monoclinic HfO2, Ta_Hf, total magnetic moment 1 μB for q = 0 and 2 μB for q = -1
functional: HSE06 + one-dimensional multiphonon theory
remark: such values missed their lab check badly, and real capture can be far faster
direct non-radiative multiphonon capture cross-section for electrons at 300 K, defect initially in charge state 0: 3.1e-15 cm²
direct non-radiative multiphonon capture cross-section for electrons at 150 K, defect initially in charge state 0: 4.5e-15 cm²
direct non-radiative multiphonon capture cross-section for electrons at 450 K, defect initially in charge state 0: 2.4e-15 cm²
electron trapping coefficient at 300 K via direct multiphonon emission, trap charge state 0 prior to capture: 2.9e-08 cm³/s
local Arrhenius activation energy of the electron-capture cross-section σ_n at about 300 K, trap charge 0 before capture: -0.02 eV